Simulation summary

Compound; Symmetry; System; Method; Remark; Result
rock-salt GaN; -; (110) biaxial strain, ε_∥ = +4.5%, ε_⊥ = 0; PET-OMat-S (machine-learned potential); -; "energy relative to the unstrained cell 57.28 meV/atom; mean in-plane stress, positive in tension 19.02 GPa"
TaMo3C2N2; No. 156; -; PET-OMAD-S (machine-learned potential); -; volume 10.3 Å³ per atom
La3Zn2Ge; No. 65; -; PET-OMat-S (machine-learned potential); -; volume 26.6 Å³ per atom
V3Cr7W2; No. 71; -; LDA; doubtful: it includes the strain energy of another functional's geometry; energy of formation -0.03 eV per atom
PdCuO2; R-3m; -; PBEsol; -; bulk modulus 180 GPa
alpha-Sr2VO4; I4/mmm; +0.8% biaxial strain in the (100) plane; AM05; -; net moment 0.12 μB per atom
AlPS4; No. 82; -; PBEsol; -; elastic Debye temperature 311.0 K
1T-HfS2; P-3m1; +0.75% uniaxial strain along [11-20]; HSE06+D3(BJ); -; calculated smallest direct gap 2.802 eV